DFT results

formula  symmetry  system  theory  remark  result
MnFeCu$_{2}$Te$_{4}$  P-42m, #111  -  MACE-MPA-0 (machine-learned potential)  not the ground state  shear modulus (Hill average) 15.10 GPa; Young's modulus (Hill average) 36.49 GPa; highest zone-centre vibration of the computed cell 218.9 cm⁻¹; Poisson's ratio (Hill average) 0.209; longitudinal speed of sound in a polycrystal 2.638 km/s; transverse speed of sound in a polycrystal 1.601 km/s
cobalt (Co)  -  slab cut parallel to the (0001) plane, roughly 15 angstroms thick  HSE06  -  work function 4.49 eV
Cs$_{3}$RbPd$_{2}$H$_{4}$  Amm2, #38  -  r²SCAN  -  bulk modulus 15 GPa
L12 AuCu$_{3}$  -  Ag replacing Au, substituted fraction x = 1/8  r²SCAN  -  lattice constant a 3.736 Å; mean distance from the doped site to its 12 nearest neighbours 2.640 Å; change in volume per atom -0.088 %
HfOsAs  P-62m  -  r²SCAN  -  volume 16.2 Å³ per atom
BeCdSn2As4  I-42m  Mg substituting for Be, 1 in 5  r²SCAN  -  substitution energy -0.39 eV
CaRu$_{2}$C$_{2}$(100) surface  I4/mmm, #139  5.7 Å slab  PET-OMat-S (machine-learned potential)  -  surface energy 1.25 J/m²
CsBiSTe(11-20) surface  R3m, #160  13.0 Å slab  HLE17  -  electron affinity 2.96 eV